| formula | space group | theory | remark | result |
|---|---|---|---|---|
| ZnTlKCl4 | P2_1/m | r2SCAN+rVV10 | - | E_hull 4 meV per atom; atomisation energy per atom 3.10 eV/atom; volumetric mass density 3.88 g/cm^3; formation energy per atom including spin-orbit coupling -1.619 eV/atom |
| PtNiSc2 | Fm-3m | DFT (r2SCAN) | - | electronic density of states at the Fermi level N(EF) 0.61 per eV per atom |
| RuY4Ge8 | Pmm2 | DFT (r2SCAN) | - | λ at the reflectance dip 460 nm; reflectance R(λ_dip) 44 % |
| CaLaSn6 | P4/mmm | DFT (r2SCAN) | metallic, and in good metals electrons carry most of the heat | B/G ratio 2.09; speed of longitudinal sound waves 3.61 km/s; S-wave velocity VS 1.95 km/s; average elastic wave velocity vm 2.17 km/s; characteristic Debye temperature Θ 215 K; minimum lattice thermal conductivity κ_min 0.46 W/mK |
| CrZrB2 | Amm2 | DFT (r2SCAN) | - | bulk modulus 219 GPa |
| Ti4GaC2S | P-6m2 | DFT (r2SCAN) | - | E_form -1.13 eV/atom |
| NbICl3 | Immm | r2SCAN+rVV10 | - | calculated minimum direct band gap with spin-orbit coupling 1.25 eV |
| GaAu3Ag2 | C2/c | DFT (r2SCAN) | - | shear modulus 21.0 GPa; E-modulus 59.6 GPa; Poisson ratio (ν) 0.42; volumetric mass density 14 g/cm^3; incompressibility K 119 GPa; AU 1.4 |